Computed values

With MS2, we obtain for Sn2Ir [Fm-3m] a density of electronic states g(E) within roughly 0.2 eV on either side of the Fermi level of 0.402 states/eV per atom and a mean magnitude of the group velocity on the Fermi surface of 7.967 10⁵ m/s.